First-principles data

1. Ag2HfSO6 (Fm-3m): HLE17 conduction-band effective mass 0.53 mₑ